Simulation summary

compound & system & method & Mg effective coordination number & average bond length of Mg [angstrom] & Zr effective coordination number & average bond length of Zr [angstrom] & W effective coordination number & average bond length of W [angstrom] \\
\hline
Mg,W-codoped polar orthorhombic ZrO2 (Pca2₁) with 6.25% Mg and 6.25% W on the cation sites & stress-free, one quasi-random Zr28Mg2W2O64 cell & r2SCAN+rVV10 & 6.1 & 2.142 & 6.6 & 2.139 & 6.3 & 1.966 \\